First-principles data

hexagonal NaCaLuH6 (#174); RS-DDH; theoretical widest gap near the Fermi level: 4.881 eV; theoretical gap between filled and empty levels: 4.881 eV
epsilon-dititanium nitride (#136), Sr_Ti, substituted fraction x = 1/16; DFT-PBEsol; density of states within about 0.4 eV of the Fermi level: 0.601 states/eV per atom
rhombohedral FePd3 (#166), (11-20)-oriented surface, 8.2 Å slab; EAM (force field); surface energy: 1.8 J/m²
orthorhombic TiCuAl (#38), neutral V_Ti (next to 5 Al, 7 Cu and 4 Ti), 36 atoms per supercell; r2SCAN+D3(BJ)-ATM; density of states within about 0.4 eV of the Fermi level: 0.556 states/eV per atom; spin polarisation near the Fermi level: -2.65 %; net spin moment of the cell: 12.48 μB; largest spin moment on one atom: 1.120 μB